First-principles data

Ni2GeTe (Pmmn) / r²SCAN / unscreened plasma energy of free electrons 4.98 eV / least unscreened plasma energy over polarisations 4.73 eV / lowest plasmon 18.45 eV / plasmonic quality −ε1/ε2 at 633 nm 0.57 / sunlight absorbed by an opaque piece 36 % / daylight through a 10 nm film 33 %
Y4Al4O11 (P1) / r²SCAN / bulk over shear modulus 1.64 / longitudinal sound speed 8.03 km/s / transverse sound speed 4.66 km/s / mean sound speed 5.17 km/s / Debye temperature 699 K / minimum lattice thermal conductivity 2.0 W/(m K)
CsCdBr2F (P4/mmm) / r2SCAN+rVV10 / formation energy -1.87 eV/atom
YAgAu2 (Fm-3m) / r²SCAN / volume 20.2 Å³/atom
LaAu2Al5 (Immm) / r²SCAN / volume 19.3 Å³/atom
RbGaZrCl6 (P-31c) / r2SCAN+rVV10 shifted to the HSE06 gap / refractive index at 589 nm (across c) 1.97 / refractive index at 589 nm (along c) 1.81
Sc3As2Se (Immm) / r²SCAN / resistivity times mean free path along worst axis 23.7 ×10⁻¹⁶ Ω m²
C24H40CoN2Si2 (P-1) / r2SCAN+rVV10 / nearest neighbours (H–C) 1.08 Å / nearest neighbours (C–C) 1.35 Å / nearest neighbours (N–C) 1.40 Å / nearest neighbours (Si–C) 1.86 Å / nearest neighbours (Co–C) 2.06 Å
YHgTl (P-3m1) / r²SCAN / electrons per atom (filled shells, Y 4d) 2.2 / band centre from the Fermi level (filled shells, Y 4d) -2.35 eV / electrons per atom (filled shells, Hg 5d) 9.9 / band centre from the Fermi level (filled shells, Hg 5d) -8.01 eV / electrons per atom (filled shells, Tl 6s) 1.3 / band centre from the Fermi level (filled shells, Tl 6s) -7.24 eV
Na2TlNpS4 (P2/m) / r²SCAN / electrons per atom (filled shells, S 3p) 4.6 / band centre from the valence band top (filled shells, S 3p) -2.30 eV
Ni2AuSe3 (P-3m1) / r²SCAN / shear modulus 24.3 GPa / Young's modulus 66.1 GPa / Poisson ratio 0.36 / density 8.51 g/cm³ / hydrostatic bulk modulus 77.3 GPa / universal anisotropy index 1.9
CsTl2InCl6 (R-3) / r2SCAN+rVV10 / formation energy -1.54 eV/atom